## gaseous Al(NH3), name: amminealuminium
binary-encounter-Bethe (BEB) theory on Hartree-Fock orbitals with an ωB97M-V threshold results
remark: this method missed its lab check; a structure keeps a stray imaginary mode
peak total electron-impact ionization cross section: 9.46 Å²

## the gas-phase dissociative electron attachment e⁻ + TeMe(NiPr2) → Te(NiPr2) + CH3⁻
r²SCAN-D4//ωB97X-D3(BJ) results
remark: not checked against measurements
thermochemical threshold energy at 0 K: 1.90 eV

## rutile GeO2 [P42/mnm], Cu on Ge's site, charge 0, spin 3/2, about Cs symmetry, nucleus: Cu with 6 O at 1.90 to 1.98 Å, part of the defect and with the most spin
PBEsol on HSE06 geometries results
remark: transition-metal guests' couplings missed their lab check; not a gapped ground state in this method; much of the isotropic part may be the PAW potential's error; the orbital term is left out, and may be large
isotropic ⁶³Cu hyperfine coupling a: -121 MHz

## R3m InGaZnO₄ with Sb substituted for 6.25% of the Ga atoms (7.7×10²⁰ cm⁻³), crystal with Ga and Zn in separate layers, periodic array of neutral dopants, at the undoped r2SCAN lattice, site symmetry 3m, no spin-orbit coupling
LAK on r²SCAN geometries results
remark: not checked against measurements; another form is close in energy, and other methods may prefer it
calculated mean energy of the Sb s level in the gap (above the valence band edge): 1.73 eV
calculated bottom of the Sb s level in the gap (above the valence band edge): 1.64 eV
calculated top of the Sb s level in the gap (above the valence band edge): 1.78 eV
filling of the Sb s level in the gap: 100 %
share on Sb of the Sb s level in the gap: 31 %

## Cl-terminated Ge(001)-(2×1), reaction BH3(g) + Cl* → BH2* + HCl(g) (exchange with a surface group; the two bonds swap partners) at a surface Sn atom next to Ge, 2.56 nm² cell
r²SCAN+rVV10 results
zero-point correction to the adsorption energy before reaction: 0.10 eV
zero-point correction to the reaction energy (from the separated reactants to the separated products): 0.01 eV

## α-quartz SiO2(10-10) with 7.6 vicinal silanols per nm², ordered monolayer of the aminosilane C22H49NSi (O-H* + R-SiMe2(NMe2) → O-SiMe2R* + HNMe2, R = octadecyl), 2.55 molecules per nm², 2 per cell
rev-vdW-DF2 results
number of gauche bonds in the tails: 1 per cell
mean number of bonds to the surface: 1 per molecule
mean bond length from the molecule's Si to the surface's O: 1.71 Å

## aqueous conversion of [Sn(NH2OH)(H2O)4]²⁺ (roughly square pyramidal, singlet, ligand bound by 1 O on N, protonated at amine N) to [Sn(NH2OH)(H2O)5]²⁺ (pentagonal pyramidal, singlet, ligand bound by 1 O on N, protonated at amine N), balanced by liquid water; ligand, in any protonation state: hydroxylamine
ωB97M-V/SMD//B3LYP-D4 with no outer waters results
remark: not checked against measurements
standard Gibbs energy change at 25 °C: 6.3 kJ/mol

## amorphous Ga₂O₃, Ga atom (with a share of the trapped electrons; neighbours O at 1.89, 1.95 and 2.00 Å; nearest metal Ga at 2.48 Å; 1.83 Å from the defect) at an O vacancy holding one H (charge -1; as H on metal; the missing O was bonded to 3 Ga; nearest metals Ga at 1.5 Å, Ga at 1.8 Å, Ga at 2.2 Å, Ga at 3.3 Å and Ga at 3.4 Å)
r²SCAN ΔSCF results
remark: not checked against measurements; a learned potential made the glass; metals trap two of the electrons; without the cell's charged background, about 0.2 eV higher per unit of positive charge
core-level Ga 2p binding-energy shift (relative to its element's mean in the defect-free film): -0.68 eV

## amorphous InGaZnO₄, O atom (bonded to 1 Ga and 2 Zn; to 1 In, 1 Ga and 2 Zn without the defect; 3.21 Å from the defect) at an O vacancy with one H 3.5 Å away (charge -1; as H on metal; the missing O was bonded to 3 In and 1 Zn; the metals nearest to the vacant site are Zn at 1.5 Å, Zn at 1.7 Å, Zn at 1.8 Å, Zn at 2.4 Å and Zn at 3.2 Å)
r²SCAN results
remark: not checked against measurements; a learned potential made the glass; metals trap two of the electrons, and in HSE06 such forms are almost never as stable as charge +1; includes a lasting rearrangement of the glass; without the cell's charged background, about 0.2 eV higher per unit of positive charge; with the core hole its sign may differ
initial-state O 1s binding-energy shift (relative to its element's mean in the defect-free film): 0.06 eV
initial-state O 1s binding-energy shift (relative to the same atom without the defect): -0.40 eV

## the aqueous oxidation of the Si-Ge bond of Si(OH)3-GeH3 (a cluster model of SiGe) by ClO⁻, 3 further explicit waters, etchant at 1 mol/L, one-step oxidation
ωB97M-V/SMD//B3LYP-D4 results
remark: this method missed its lab check
Gibbs energy of the reactant complex relative to the separated reactants (25 °C): 13.1 kJ/mol
Gibbs energy of the transition state relative to the separated reactants (Si-O forms, Ge-O forms, Si-Ge breaks and O-Cl breaks, 25 °C): 36.1 kJ/mol
Gibbs energy of the product complex relative to the separated reactants (25 °C): -441.9 kJ/mol

## lone Sn adatom on the bare (010) face of NiSi (space group No. 62 in the Pnma setting, b shortest)
r²SCAN+rVV10 results
remark: probably depends on the cell's size; the thin slab distorts; the surface is metastable, as it has a lower form
distance to the nearest Si atom (at the easiest hop's saddle): 2.56 Å
height above the clean surface's outermost atom (at the easiest hop's saddle): 1.75 Å
Bader charge (at the easiest hop's saddle): 0.34 e
magnitude of its Hirshfeld spin moment (at the easiest hop's saddle): 0.00 μB

## SiHCl₃(a) → SiCl₃(a) + H(a) on Si-terminated t-MoSi₂(112) predosed to a coverage of 5.6 I atoms/nm², 1.24 nm² cell
optB88-vdW//rev-vdW-DF2 results
remark: the same calculation in rev-vdW-DF2 missed its lab check on clean surfaces' barriers; the barrier may be too high, as the path starts above the reactants' lowest state; the surface itself rearranges; the layer rearranges into a higher form than its reference, and a lower one may exist; the search may have missed a lower arrangement of the layer
energy of the transition state relative to the gas-phase reactant: 1.80 eV
energy of the transition state less that on the clean surface, both relative to the gas: 1.75 eV

## clean (1̄11) face of ZrO₂ in the monoclinic phase, C atom (in C12H10Co2O6; bonded to O, C and 2 Co) of reacted dicobalt hexacarbonyl tert-butylacetylene (rearranged), coverage 0.75 per nm²
r²SCAN ΔSCF on r²SCAN+rVV10 geometries results
remark: not checked against measurements; other products may be lower
initial-state part of the C 1s shift (relative to C bonded to O and Co in gaseous CCTBA, a mean over 6 such atoms): 0.16 eV

## amorphous In-Zn oxide (In:Zn = 5:1), In atom (bonded to 6 O; 2.80 Å from the defect) at interstitial H (charge -1; as a hydroxyl; nearest metals In at 2.6 Å, In at 2.8 Å, In at 2.8 Å, In at 2.8 Å and In at 2.8 Å)
r²SCAN results
remark: not checked against measurements; a learned potential made the glass; it may ionize in a larger cell; metals trap two of the electrons, and in HSE06 such forms are almost never as stable as charge +1; includes a lasting rearrangement of the glass; without the cell's charged background, about 0.2 eV higher per unit of positive charge; with the core hole its sign may differ
initial-state In 1s binding-energy shift (relative to its element's mean in the defect-free film): -0.32 eV
initial-state In 1s binding-energy shift (relative to the same atom without the defect): -0.45 eV

## initially bare Ru(0001), then modified (added N: 1.3 per nm²), recoil ejection of N from the surface, kick along the outward normal to the N atom, which has 3 N-Ru bonds to the surface and is outermost, 0.76 nm² cell at 0 K, one trajectory after a recoil of 6.583 eV
r²SCAN molecular dynamics results
magnetic moment within the N's atomic spheres (at 5.9 fs): 0.00 μB
magnetic moment within the N's atomic spheres (at 13.69 fs): 1.02 μB
magnetic moment within the N's atomic spheres (at 26.27 fs): 1.64 μB
magnetic moment within the N's atomic spheres (at 42.99 fs): 1.81 μB
magnetic moment within the N's atomic spheres (at 65.45 fs): 1.89 μB

## dissociation of adsorbed Ti(CH₃)Cl₃ into adsorbed Ti(CH₂)Cl₃ and H on the Si-terminated C54-TiSi₂(111) surface precovered with 8.8 CH₃/nm², 1.36 nm² cell
harmonic transition-state theory on r²SCAN+rVV10//rev-vdW-DF2 results
remark: the same calculation in rev-vdW-DF2 missed its lab check on clean surfaces' barriers; the surface itself rearranges; an adsorbed state may be short-lived; it may split as it lands; the layer rearranges into a higher form than its reference, and a lower one may exist; may include a further rebuilding of the surface; may be too fast, as any rise to the separated fragments isn't counted
log10 of the forward rate constant in s⁻¹ (200 °C): -10.4
log10 of the forward rate constant in s⁻¹ (300 °C): -6.8
log10 of the forward rate constant in s⁻¹ (400 °C): -4.2